First-principles data

At the LDA level, substitutional thallium on the silicon site in a sheet of ScSiSe3 (substitution level 1/8) (remark: doubtful: it includes the strain energy of another functional's geometry) shows an energy of substitution of 2.13 eV.

According to SCAN+rVV10, substitutional silver on the strontium site in monoclinic strontium tungsten oxide (No. 15) (substitution level 1/4) (remark: doubtful: it includes the strain energy of another functional's geometry) has an energy of substitution of 8.96 eV.

At the GGA-PBEsol level, substitutional arsenic on the silicon site (site 1 of 2) in tetragonal hafnium silicide Hf5Si4 (No. 92) (substitution level 1/16) shows an energy of substitution of -0.27 eV.

According to LDA, substitutional bromine on the tellurium site (5-fold site) in orthorhombic scandium telluride Sc3Te4 (No. 65) (substitution level 1/16) (remark: doubtful: it includes the strain energy of another functional's geometry) has an energy of substitution of -0.29 eV.

At the SevenNet-l3i5 (machine-learned potential) level, S substituting for O (4-fold site) in Rb2Li2ThO4 (C2/m) (1 in 16) shows an energy of substitution of 2.03 eV.

At the GGA-PBEsol level, substitutional iron on the manganese site in tetragonal manganese silver indium telluride MnAgIn2Te4 (No. 121) (substitution level 1/4) shows an energy of substitution of 0.26 eV.

According to GGA-PBEsol, substitutional tellurium in α-elemental tin (No. 227) (substitution level 1/32) has an energy of substitution of 0.85 eV.

According to r²SCAN, Fe substituting for Mn in MnNi3 (P63/mmc) (1 in 6) has an energy of substitution of 0.23 eV.

At the LDA level, substitutional phosphorus on the sulfur site in cubic Ag4TeO4S (No. 198) (substitution level 1/4) (remark: doubtful: it includes the strain energy of another functional's geometry) shows an energy of substitution of -2.02 eV.

At the r2SCAN+rVV10 level, substitutional lithium on the zinc site (next to 4 Au and 4 Rh) in orthorhombic Rh3AuZn4 intermetallic (No. 47) (substitution level 1/16) shows an energy of substitution of 0.10 eV.

According to SevenNet-0 (machine-learned potential), substitutional palladium on the ruthenium site in tetragonal Ru2Al3 intermetallic (No. 139) (substitution level 1/18) has an energy of substitution of -0.74 eV.

According to BEEF-vdW, substitutional fluorine on the nitrogen site (next to 4 Hf and 2 Zr) in tetragonal hafnium zirconium titanium nitride HfZr3TiN5 (No. 107) (substitution level 1/25) has an energy of substitution of 0.57 eV.